Computed values

| Crystal | Case | Theory | Remark | net charge on C from ground-state IAO population analysis [e] |
|---|---|---|---|---|
| SiO2 on the basal planes of 4H-SiC | C atom (bonded to 3 Si at 1.79 to 1.80 Å; 2.3 Å from the defect's centre; 1.0 Å into the 4H-SiC from the interface at the Si face (0001) of 4H-SiC) at a Si vacancy with added 3 H (charge -1; 3.4 Å into the 4H-SiC from the interface at the Si face (0001) of 4H-SiC) in a stack | hybrid DFT (HSE06) | one small model of the interface | -1.24 |